Computed values

| formula | system | functional | result |
|---|---|---|---|
| gaseous Sn(CH2tBu)Cl3 | name: trichloro(neopentyl)tin | ωB97X-D3(BJ) | ZPE 4.208 eV |
| gaseous MoSCl2 | name: dichlorosulfidomolybdenum | ωB97X-D3(BJ) | ZPE 0.110 eV |
| gaseous Zr(NHMe)4⁺ | doublet, cation of: tetrakis(methylamido)zirconium | ωB97X-D3(BJ) | ZPE 5.844 eV |
| gaseous Sb(OH)3⁻ | doublet, anion of: trihydroxoantimony | ωB97X-D3(BJ) | ZPE 1.057 eV; lowest harmonic vibrational frequency 59 cm⁻¹; harmonic wavenumber of the highest-frequency mode 3882 cm⁻¹ |
| gaseous SiH3(NCO) | name: (isocyanato)silane | ωB97X-D3(BJ) | ZPE 1.057 eV; harmonic wavenumber of the highest-frequency mode 2420 cm⁻¹ |
| gaseous Mo(CO)4(N2)⁺ | doublet, cation of: tetracarbonyl(dinitrogen)molybdenum | ωB97X-D3(BJ) | ZPE 1.103 eV |
| gaseous B(NH2)2 | name: diamidoboron | ωB97X-D3(BJ) | ZPE 1.501 eV; lowest harmonic vibrational frequency 283 cm⁻¹; harmonic wavenumber of the highest-frequency mode 3724 cm⁻¹ |
| gaseous CuH(acac)⁺ | singlet, rearranged, cation of: (acetylacetonato)hydridocopper | ωB97X-D3(BJ) | ZPE 3.403 eV |
| gaseous MgH(iPr)⁻ | doublet, anion of: hydrido(isopropyl)magnesium | ωB97X-D3(BJ) | ZPE 2.591 eV |
| gaseous InF2Cl | name: chlorodifluoroindium | ωB97X-D3(BJ) | ZPE 0.125 eV |
| gaseous SnFBr | name: bromofluorotin | ωB97X-D3(BJ) | ZPE 0.062 eV |
| gaseous WCp2H2⁺ | doublet, cation of: bis(cyclopentadienyl)dihydridotungsten | ωB97X-D3(BJ) | ZPE 5.137 eV |
| gaseous GeCl(NH2) | name: amidochlorogermanium | ωB97X-D3(BJ) | ZPE 0.737 eV; lowest harmonic vibrational frequency 221 cm⁻¹; harmonic wavenumber of the highest-frequency mode 3704 cm⁻¹ |
| gaseous Ti(NMe2)(OH)3 | name: (dimethylamido)trihydroxotitanium | ωB97X-D3(BJ) | ZPE 3.287 eV |
| gaseous In(SH)2⁻ | singlet, anion of: bis(sulfanyl)indium | ωB97X-D3(BJ) | ZPE 0.471 eV; lowest harmonic vibrational frequency 101 cm⁻¹; harmonic wavenumber of the highest-frequency mode 2749 cm⁻¹ |
| gaseous Ta(NtBu)H⁺ | doublet, cation of: (tert-butylimido)hydridotantalum | ωB97X-D3(BJ) | ZPE 3.631 eV |